An Ag-for-Pd substitution (Ag_{Pd}) in Pd4Sc5Si6 [#71] (12.5% Ag doping) was studied in r²SCAN+D3(BJ) (remark: doubtful: the average over energy may be far from the value at the Fermi level itself, and can even change the other way), where its density of states within about 0.4 eV of the Fermi level equals 0.290 states/eV per atom. Within HSE06 hybrid DFT, scheelite-type cesium pertechnetate (001) [#88] (slab thickness = 10.4 Å) is found to have a calculated band gap of 5.3 eV. PdPt3Sc2Zn3 [#8] was studied in WC, where its density of states within about 0.4 eV of the Fermi level equals 0.339 states/eV per atom. A neutral Se vacancy (next to 2 Cu and 2 Pd) in PdCu2Se4 [Imma] (28-atom cell) was studied in HSE06 hybrid DFT, where its density of states within about 0.4 eV of the Fermi level equals 0.412 states/eV per atom. Within DFT (PBEsol), As2B4PSb (010) [#8] (slab thickness = 5.1 Å) is found to have a surface energy of 1.6 J/m². Within DFT (PBEsol), Cd3S3Se2TeZn3 [#8] is found to have a transverse speed of sound in a polycrystal of 2.038 km/s, an elastic Debye temperature of 235.0 K and a hole mass (harmonic mean over directions) of 0.238 m_e. Within r2SCAN meta-GGA, a Ni-for-Ir substitution (Ni_{Ir}) in IrPZr [#157] (1 out of 9) is found to have a lattice constant a of 6.403 Å, a lattice constant c of 3.893 Å, a mean distance from the doped site to its 12 nearest neighbours of 2.760 Å and a change in volume per atom of -0.831 %. Within DFT (PBEsol), a Gd-for-Y substitution (Gd_{Y}) (site 1 of 2) in Si3Y [#139] (1 out of 8) is found to have a substitution energy of -0.1 eV. Within DFT-LDA, a Co-for-Ni substitution (Co_{Ni}) in GaNi2Si [#123] (1 out of 16) is found to have a density of states within about 0.4 eV of the Fermi level of 0.303 states/eV per atom. Au4InPd (100) [#12] (slab thickness = 8.7 Å) was studied in DFT (PBEsol), where its work function equals 5.1 eV. BCaRu2SiSn [#99] was studied in rSCAN, where its calculated band gap equals 0.0 eV. A Zn-for-In substitution (Zn_{In}) (site 2 of 2) in ε-indium monoselenide [#187] (1 out of 16) was studied in PET-OMat-S+D3(BJ) (machine-learned potential), where its substitution energy equals 0.4 eV. Cu3Sc3SiSe8 [P-4] was studied in DFT (PBEsol) (remark: doubtful), where its hole mass (harmonic mean over directions) equals 2.342 m_e. Within PET-MAD-S 1.6 (machine-learned potential), a Nb-for-Hf substitution (Nb_{Hf}) in AlHf2Ni2Sb [#43] (1 out of 8) is found to have a substitution energy of 1.0 eV. A Mo-for-Al substitution (Mo_{Al}) in chalcopyrite copper aluminum disulfide (1 out of 8) was studied in r²SCAN+rVV10, where its net spin moment of the cell equals 1 μB and its largest spin moment on one atom equals 0.664 μB. Within r2SCAN meta-GGA, the (11-20) surface of RbKAg2Te2 [P-3m1] (7.1 Å film) is found to have a surface energy of 0.4 J/m². Ca3CdZn3 [#44] was studied in DFT (PBEsol), where its volume equals 24 Å³ per atom. FeMo4Ta5 [#123] was studied in r2SCAN meta-GGA, where its density of states within about 0.4 eV of the Fermi level equals 0.675 states/eV per atom, its spin polarisation near the Fermi level equals 5.97 % and its largest spin moment on one atom equals 1.776 μB. Au2CuPd2 [#12] was studied in r2SCAN meta-GGA (remark: doubtful: the average over energy may be far from the value at the Fermi level itself, and can even change the other way), where its density of states within about 0.4 eV of the Fermi level equals 0.435 states/eV per atom. Within OFR2, HfN2Sc (110) [#123] (slab thickness = 11.2 Å) is found to have a work function of 2.0 eV. CIn2S [#115] was studied in HSE06 hybrid DFT, where its lattice constant a equals 3.818 Å, its lattice constant c equals 5.660 Å, its density equals 5.509 g/cm³, its mean distance to the nearest neighbour equals 2.295 Å and its mean distance from C to its 4 nearest neighbours equals 2.199 Å. Within r2SCAN meta-GGA, a neutral Co-on-Nb antisite defect (Co_{Nb}) in double perovskite CoNbO6Sr2 [#225] (periodic cell with 40 atoms) is found to have a mean outward shift of the defect site's first shell of neighbours of 0.001 Å and a largest shift of a host atom of 0.115 Å. Within DFT-LDA, a (100) film of Ni5Ge (about 11 Å thick, with Pt for the outermost Ni) (remark: doubtful) is found to have a work function of 5.4 eV. A neutral Mn-on-Ca antisite defect (Mn_{Ca}) (site 3 of 5) in Ca5MnP4 [#8] (30-atom supercell, referenced to the pure elements) was studied in PET-OMat-S (machine-learned potential) (remark: not the ground state), where its formation energy equals 2.8 eV.